At the PBEsol level, O at the N position in hexagonal Ba3FeN3 (P63/m, No. 176) (1 in 12) shows a lattice constant a of 7.907 Å, a lattice constant c of 5.513 Å, a mean distance from the doped site to its nearest neighbour of 1.838 Å and a change in volume per atom of -0.543 %.

At the r2SCAN+SOC level, the orthorhombic Hf3NbCN2(010) surface (Imm2, No. 44) (9.0 Å film) shows a density of states within about 0.2 eV of the Fermi level of 0.509 states/eV per atom.